Computed values

Compound  Space group  System  Theory  Computed band gap E_g [eV]  experiment
Ag1 Cu1 K2 O4  #47  -  HSE06  2.35  -
YAlCl6  Cc  -  r²SCAN+rVV10  4.40  -
Al1 F4 Tl1  #63  -  HSE06  5.16  -
Cs2 F6 Na1 Tl1  #225  -  HSE06  5.72  -
F1 O1 Ti1  #11  -  r²SCAN+rVV10  0.17  -
Cl2 H5 Si2  #1  -  r²SCAN+D4  3.19  -
K1 N1 O2  #14  -  HSE06  4.49  -
Br5 Cs2 Nb1 O1  #129  -  GW (G₀W₀@r²SCAN)  3.93  -
ordered Sc0.5Al0.5N  #166  -  HSE06  1.91  -
F3 V1  #227  -  r²SCAN+U+rVV10  1.20  -
Ga1 N1 O1 Zn1  #156  -  r2SCAN  1.73  -
Fe1 Li1 O2  #127  -  r²SCAN+U  1.70  -
RbGeBr3  P212121  -  HSE06  3.72  RbGeBr3 (perovskite): band gap = 2.74 eV
Cd1 O4 S1  #63  -  HSE06  5.27  -
In1 K1 Se6 Sn2  #1  -  HSE06  2.14  -
HgCdP4N8  C2  -  r2SCAN  2.04  -
Ac1 Mg1 O6 Ra1 Ta1  #131  start: r²SCAN  GW (G₀W₀@r²SCAN)  5.78  -
Be7 Cu2 Te8  #115  -  HSE06  1.82  -
Rb2CuVS4  C2  -  r²SCAN+rVV10  1.01  -
Al3 Na1 P2 Se2  #115  -  r²SCANh  2.70  -
Ga1 Ge1 Te1  #164  -  HSE06  0.89  -
bromargyrite (AgBr)  -  -  DD-r²SCANH with spin-orbit coupling  2.54  band gap = 2.68 eV (indirect)
Li1 O3 P1  #19  -  HSE06  7.67  -
Bi1 Hf1 K1 O6 Pt1  #146  -  HSE06  3.45  -
Cs1 Pb1 Sb1  #186  -  HSE06  0.60  -
BiAsO3  P21/m  -  HSE06  3.25  -
LiLuO2  Pnma  -  DD-r²SCANH with spin-orbit coupling  7.52  -
B1 Fe3 Ge2  #191  -  r2SCAN  0.00  -
Cd1 Hf1 Li2 S4  #31  -  HSE06  3.88  -
Ba4BeHgAs4  C2/m  -  HSE06  0.89  -
ordered Hf0.75Ti0.25O2  #3  -  r²SCANh  4.77  -
O2 Si1  #194  treated as non-magnetic  r²SCAN+U  6.48  O2 Si1 (phase not stated): band gap = 9.0 eV (300 K)